P substituting for Al at the Σ7 (321)[-111] symmetric tilt grain boundary in CsCl-type NiAl, one segregated atom for every 0.92 nm² of boundary | RPBE (remark: not checked against measurements) | segregation energy at the most stable site, relative to a substitutional site in bulk NiAl (negative = favorable segregation) -0.89 eV